Simulation summary

We ran GGA-PBEsol on the Sr_Lu defect in LuIr3B2 (P6/mmm) (1 of 6 replaced) and found that its energy of substitution is 1.35 eV.
When the Br_Te defect (site 2 of 2) in PdTe2 (Pnma) (1 of 16 replaced) is calculated with GGA-PBEsol, the energy of substitution is 0.25 eV.